MoP (P-6m2), substrate-free layer, 0.84 nm thick, parallel to the (10-10) plane, asymmetric slab of 6 atomic layers, P-terminated top surface, T = 300 K, transport along [0001] by PBEsol + non-self-consistent spin-orbit coupling on rescaled r2SCAN geometries (remark: not checked against measurements) => ballistic conductance per width 8.65 G₀/nm, ballistic conductance per cross-sectional area 0.802 ×10¹⁵ S/m², ratio to the bulk's ballistic conductance per area 1.06, ratio to the bulk's conductivity (at the same constant relaxation time) 0.558
Ir (Fm-3m), free-standing 0.77 nm thick (100) film, 4 atomic layers, with 6.7 H atoms/nm² adsorbed in an ordered layer on the top face, 300 K, current along [011] by DFT (r2SCAN) (remark: not checked against measurements) => ballistic conductance per width (Fermi level shifted by -0.2 eV) 17.6 G₀/nm, ballistic conductance per width (Fermi level shifted by -0.1 eV) 18.1 G₀/nm, ballistic conductance per width (Fermi level shifted by +0.1 eV) 15.4 G₀/nm, ballistic conductance per width (Fermi level shifted by +0.2 eV) 14.3 G₀/nm
TiN (Fm-3m), substrate-free layer, 0.64 nm thick, parallel to the (100) plane, 3 atomic layers thick, top surface covered by an ordered nitrogen overlayer at 5.6 atoms nm⁻², T = 300 K, current ∥ [011] by RPBE on rescaled r2SCAN geometries (remark: not checked against measurements) => ballistic conductance per width 7.24 G₀/nm, ballistic conductance per cross-sectional area 0.875 ×10¹⁵ S/m², ratio to the bulk's ballistic conductance per area 0.712, ratio to the bulk's conductivity (at the same constant relaxation time) 0.586, ratio to the clean film's ballistic conductance (along the same crystal direction) 0.752
ZrN (Fm-3m), substrate-free layer, 0.23 nm thick, parallel to the (100) plane, 1 atom thick, at 300 K, current in the [011] direction by PBEsol on rescaled r2SCAN geometries (remark: not checked against measurements; a slightly lower magnetic state may exist) => ballistic conductance per width 4.59 G₀/nm, ballistic conductance per cross-sectional area 1.56 ×10¹⁵ S/m², ratio to the bulk's ballistic conductance per area 1.36, ratio to the bulk's conductivity (at the same constant relaxation time) 0.772
Mo (Im-3m), substrate-free layer, 1.1 nm thick, parallel to the (100) plane, 7 monolayers, 300 K, transport along [011] by PBEsol on rescaled r2SCAN geometries (remark: not checked against measurements; functionals differ widely on its moments) => ballistic conductance per width (Fermi level shifted by -0.2 eV) 11.8 G₀/nm, ballistic conductance per width (Fermi level shifted by -0.1 eV) 14.4 G₀/nm, ballistic conductance per width (Fermi level shifted by +0.1 eV) 15.1 G₀/nm, ballistic conductance per width (Fermi level shifted by +0.2 eV) 14.6 G₀/nm
NiSi (Pnma), substrate-free layer, 1.84 nm thick, parallel to the (010) plane, 11 atomic layers thick, top surface covered by an ordered fluorine overlayer at 3.5 atoms nm⁻², T = 300 K, current ∥ [001] by PBEsol on rescaled r2SCAN geometries (remark: not checked against measurements) => ballistic conductance per width (Fermi level shifted by -0.2 eV) 8.94 G₀/nm, ballistic conductance per width (Fermi level shifted by -0.1 eV) 8.55 G₀/nm, ballistic conductance per width (Fermi level shifted by +0.1 eV) 8.03 G₀/nm, ballistic conductance per width (Fermi level shifted by +0.2 eV) 8.07 G₀/nm
Os (P6_3/mmc), substrate-free layer, 0.65 nm thick, parallel to the (0001) plane, 3 monolayers, 300 K, transport along [11-20] by PBEsol on rescaled r2SCAN geometries (remark: not checked against measurements) => ballistic conductance per width (Fermi level shifted by -0.2 eV) 10.3 G₀/nm, ballistic conductance per width (Fermi level shifted by -0.1 eV) 11.9 G₀/nm, ballistic conductance per width (Fermi level shifted by +0.1 eV) 12.8 G₀/nm, ballistic conductance per width (Fermi level shifted by +0.2 eV) 12.9 G₀/nm
TiSi2 (Fddd), substrate-free layer, 1.07 nm thick, parallel to the (001) plane, a < b < c setting, 5 atomic layers thick, ordered N adlayer on the top surface at 5.1 atoms/nm², T = 300 K, transport along [1-10] by PBEsol on rescaled r2SCAN geometries (remark: not checked against measurements) => ballistic conductance per width 4.53 G₀/nm, ballistic conductance per cross-sectional area 0.331 ×10¹⁵ S/m², ratio to the bulk's ballistic conductance per area 0.529, ratio to the bulk's conductivity (at the same constant relaxation time) 0.292
Cu (Fm-3m), free-standing 3.1 nm thick (111) film, 15 atomic layers, with 9 N atoms/nm² adsorbed in an ordered layer on the top face, 300 K, current along [1-21] by RPBE on rescaled r2SCAN geometries (remark: not checked against measurements) => ballistic conductance per width (Fermi level shifted by -0.2 eV) 36.4 G₀/nm, ballistic conductance per width (Fermi level shifted by -0.1 eV) 36.7 G₀/nm, ballistic conductance per width (Fermi level shifted by +0.1 eV) 35.1 G₀/nm, ballistic conductance per width (Fermi level shifted by +0.2 eV) 32.6 G₀/nm
IrAl (Pm-3m), substrate-free layer, 0.64 nm thick, parallel to the (110) plane, 3 atomic layers thick, top surface covered by an ordered hydrogen overlayer at 7.9 atoms nm⁻², T = 300 K, current ∥ [1-10] by PBEsol + non-self-consistent spin-orbit coupling on rescaled r2SCAN geometries (remark: not checked against measurements) => ballistic conductance per width (Fermi level shifted by -0.2 eV) 5.06 G₀/nm, ballistic conductance per width (Fermi level shifted by -0.1 eV) 4.70 G₀/nm, ballistic conductance per width (Fermi level shifted by +0.1 eV) 3.63 G₀/nm, ballistic conductance per width (Fermi level shifted by +0.2 eV) 3.39 G₀/nm
Pt (Fm-3m), free-standing 1.36 nm thick (111) film, 6 atomic layers, 300 K, current along [1-21] by DFT-PBEsol (remark: not checked against measurements) => ballistic conductance per width 30.9 G₀/nm, ballistic conductance per cross-sectional area 1.76 ×10¹⁵ S/m², ratio to the bulk's ballistic conductance per area 0.814, ratio to the bulk's conductivity (at the same constant relaxation time) 0.729
Ta (Im-3m), substrate-free layer, 1.15 nm thick, parallel to the (111) plane, 12 monolayers, 300 K, transport along [1-21] by PBEsol on rescaled r2SCAN geometries (remark: not checked against measurements; functionals differ widely on its moments) => ballistic conductance per width (Fermi level shifted by -0.2 eV) 10.9 G₀/nm, ballistic conductance per width (Fermi level shifted by -0.1 eV) 9.16 G₀/nm, ballistic conductance per width (Fermi level shifted by +0.1 eV) 7.03 G₀/nm, ballistic conductance per width (Fermi level shifted by +0.2 eV) 7.23 G₀/nm